Simulation summary

zinc scandium arsenide (Zn₂ScAs₂) (space group P3̄m1, #164) | GGA-PBEsol | volume: 18 Å³/atom